- C14H18Cl2N2O2Ti in Cc: r²SCAN+rVV10 ⟨q_Bader⟩(N) -1.36 e, ⟨q_Bader⟩(H) 0.06 e, ⟨q_Bader⟩(Ti) 2.22 e, ⟨q_Bader⟩(C) 0.21 e, ⟨q_Bader⟩(O) -1.12 e, ⟨q_Bader⟩(Cl) -0.68 e
- LuAgSn in P63mc: r²SCAN ⟨q_Bader⟩(Lu) 1.61 e, ⟨q_Bader⟩(Ag) -0.82 e, ⟨q_Bader⟩(Sn) -0.79 e
- EuRhF6 in P-1: r²SCAN ⟨q_Bader⟩(Eu) 2.26 e, ⟨q_Bader⟩(Rh) 1.78 e, ⟨q_Bader⟩(F) -0.67 e
- AcP2 in Cc: r²SCAN+rVV10 ⟨q_Bader⟩(Ac) 1.86 e, ⟨q_Bader⟩(P) -0.93 e
- Zn5Se4S in R3m: r²SCAN ⟨q_Bader⟩(Zn) 0.86 e, ⟨q_Bader⟩(Se) -0.83 e, ⟨q_Bader⟩(S) -0.96 e
- RhIr2Cu in C2/m: r²SCAN ⟨q_Bader⟩(Rh) 0.06 e, ⟨q_Bader⟩(Ir) -0.19 e, ⟨q_Bader⟩(Cu) 0.32 e
- Ca5Ag in Pnma: r²SCAN ⟨q_Bader⟩(Ca) 0.67 e, ⟨q_Bader⟩(Ag) -3.36 e
- PtIn5 in P21/m: r²SCAN ⟨q_Bader⟩(Pt) -1.32 e, ⟨q_Bader⟩(In) 0.26 e
- Cr3FeP4 in Pm: r²SCAN ⟨q_Bader⟩(Cr) 0.97 e, ⟨q_Bader⟩(Fe) 0.40 e, ⟨q_Bader⟩(P) -0.83 e
- CdCl2-type CdBr2: r²SCAN+rVV10 ⟨q_Bader⟩(Cd) 1.08 e, ⟨q_Bader⟩(Br) -0.54 e
- Ni5CuB2 in Immm: r²SCAN ⟨q_Bader⟩(Ni) 0.06 e, ⟨q_Bader⟩(Cu) 0.02 e, ⟨q_Bader⟩(B) -0.16 e
- Ba5In6 in P-6m2: r²SCAN ⟨q_Bader⟩(Ba) 1.09 e, ⟨q_Bader⟩(In) -0.91 e
- SrHfSi2O7 in C2: r²SCAN ⟨q_Bader⟩(Sr) 1.66 e, ⟨q_Bader⟩(Hf) 2.80 e, ⟨q_Bader⟩(Si) 3.32 e, ⟨q_Bader⟩(O) -1.59 e
- Sr2La4Mg2RuO12 in I4/mmm: r²SCAN ⟨q_Bader⟩(Sr) 1.58 e, ⟨q_Bader⟩(La) 2.10 e, ⟨q_Bader⟩(Mg) 1.74 e, ⟨q_Bader⟩(Ru) 1.81 e, ⟨q_Bader⟩(O) -1.40 e
- CuAl in Pnma: r²SCAN ⟨q_Bader⟩(Cu) -1.52 e, ⟨q_Bader⟩(Al) 1.52 e
- SrFeO2Br in C2/m: r²SCAN+U ⟨q_Bader⟩(Sr) 1.61 e, ⟨q_Bader⟩(Fe) 1.85 e, ⟨q_Bader⟩(O) -1.32 e, ⟨q_Bader⟩(Br) -0.80 e
- MgVF6 in C2: r²SCAN+U ⟨q_Bader⟩(Mg) 1.81 e, ⟨q_Bader⟩(V) 2.47 e, ⟨q_Bader⟩(F) -0.71 e
- Re2SCl8 in C2/m: r²SCAN+rVV10 ⟨q_Bader⟩(Re) 1.79 e, ⟨q_Bader⟩(S) -0.30 e, ⟨q_Bader⟩(Cl) -0.41 e
- Hf4C2BiSe in P-6m2: r²SCAN ⟨q_Bader⟩(Hf) 1.73 e, ⟨q_Bader⟩(C) -2.31 e, ⟨q_Bader⟩(Bi) -0.98 e, ⟨q_Bader⟩(Se) -1.32 e
- ScRhP in Pnma: r²SCAN ⟨q_Bader⟩(Sc) 1.60 e, ⟨q_Bader⟩(Rh) -0.64 e, ⟨q_Bader⟩(P) -0.96 e
- IrIn3F in Cmmm: r²SCAN+rVV10 ⟨q_Bader⟩(Ir) -1.38 e, ⟨q_Bader⟩(In) 0.74 e, ⟨q_Bader⟩(F) -0.84 e
- Rb5Sb2Br2 in Cmce: r²SCAN+rVV10 ⟨q_Bader⟩(Rb) 0.77 e, ⟨q_Bader⟩(Sb) -1.07 e, ⟨q_Bader⟩(Br) -0.86 e
- B1 MgTe: r²SCAN+rVV10 ⟨q_Bader⟩(Mg) 1.65 e, ⟨q_Bader⟩(Te) -1.65 e
- CaYIrGe2 in C2/m: r²SCAN ⟨q_Bader⟩(Ca) 1.36 e, ⟨q_Bader⟩(Y) 1.72 e, ⟨q_Bader⟩(Ir) -1.54 e, ⟨q_Bader⟩(Ge) -0.77 e